* trigonal Y4SnS7 (P-3m1): rev-vdW-DF2 theoretical band gap 1.5 eV
* VW3O8 (Pmmn): LDA density of states within about 0.4 eV of the Fermi level 0.351 states/eV per atom
* monoclinic Ni5Co (C2/m): MEAM (force field) (remark: without LO-TO splitting) highest zone-center phonon frequency 315 cm-1
* tetragonal Zn4YBa3 (P4/mmm): mBEEF density of states within about 0.2 eV of the Fermi level 0.735 states/eV per atom
* cementite-type nickel carbide: r2SCAN formation energy 0.1 eV/atom; vs lab value: Ni3C (R-3c): formation enthalpy = 38.49 kJ/mol (298 K)
* tetragonal PuNTe (P4/nmm), biaxially strained by +2% in the (001) plane: r2SCAN net magnetic moment 1.1 μB/atom
* hexagonal Sn2AgNiU2 (P-6m2): AM05 density of states within about 0.2 eV of the Fermi level 1.583 states/eV per atom, spin polarisation near the Fermi level 37.87 %, largest spin moment on one atom 2.242 μB
* tetragonal NiFe6Ge (P4/mmm): r2SCAN theoretical band gap 0.0 eV
* trigonal NbBaSbO6 (P312): WC hole mass (harmonic mean over directions) 1.875 m_e
* orthorhombic Al7CoTa2Ti2 (Imm2), biaxially strained by -1.5% in the (001) plane: PET-OMat-S (machine-learned potential) volume 15 Å³/atom
* RbReO4 (I41/a), +2% biaxial strain in the (100) plane: PBEsol volume 19 Å³/atom
* orthorhombic TiTaHfCo6Si6 (Fmm2): PBEsol volume 13 Å³/atom
* Sc3RhPd2Ga3 (P-62m): PBEsol formation energy -0.9 eV/atom
* trigonal WVS3Se (P3m1): PBEsol density of states within about 0.4 eV of the Fermi level 0.290 states/eV per atom, spin polarisation near the Fermi level -25.26 %, largest spin moment on one atom 0.948 μB
* hexagonal La2RbTlO4 (P-6m2): r2SCAN mean electron effective mass 0.99 m_e
* rhombohedral NiPtHf2Si2 (R3m): LAK formation energy -0.9 eV/atom
* tetragonal CuMgRbTe2 (I-4m2), +3% uniaxial deformation along [110]: HSE06 lattice constant a 4.471 Å, lattice constant c 15.46 Å, density 4.608 g/cm³, mean distance to the nearest neighbour 2.977 Å, shortest distance from Mg to its first shell of neighbours 2.768 Å, longest distance from Mg to its first shell of neighbours 3.230 Å
* rhombohedral GaMg2N (R-3m): PET-OMat-S (machine-learned potential) shear modulus (Hill average) 34.90 GPa, Young's modulus (Hill average) 88.10 GPa, elastic constant C11 160.3 GPa, elastic constant C12 42.61 GPa, elastic constant C13 17.43 GPa, elastic constant C33 101.2 GPa
* tetragonal Zn2V3 (I4/mmm): PBEsol volume 13 Å³/atom
* BaRhCoSnSi (Imm2): r2SCAN volume 22 Å³/atom
* orthorhombic ordered Al0.8In0.2P0.4Sb0.6 (Imm2): HSE06 longest distance from Al to its first shell of neighbours 2.674 Å
* tetragonal Co3ZrSc2 (P4/mmm): PBEsol (remark: doubtful) net magnetic moment 0.1 μB/atom
* cubic PbSrGe2O6 (Fm-3m), +1.5% strain along the [111] axis, no transverse cell relaxation: LDA energy relative to the unstrained cell 2.904 meV/atom, uniaxial stress, positive in tension 5.613 GPa
* monoclinic V2FeS6 (C2/m), +2% uniaxial deformation along [010]: rev-vdW-DF2 theoretical band gap 0.0 eV